Calculated properties

Within r²SCAN, Mg3Zn11 in Immm, orthorhombic is found to have a real part of the dielectric function at 633 nm of -21 and an imaginary part of the dielectric constant at a wavelength of 633 nm of 27. Within r²SCAN, Ca2Pd2Sn in C2/c, monoclinic is found to have a real part of the dielectric function at 633 nm of -6.0 and an imaginary part of the dielectric constant at a wavelength of 633 nm of 16. Within r²SCAN, Ce2Ir5B2 in R-3m, rhombohedral is found to have a real part of the dielectric function at 633 nm of 3.7 and an imaginary part of the dielectric constant at a wavelength of 633 nm of 31. Mg15In4Ga in P4/mmm was studied in r²SCAN, where its real part of the dielectric function at 633 nm equals -28 and its imaginary part of the dielectric constant at a wavelength of 633 nm equals 17.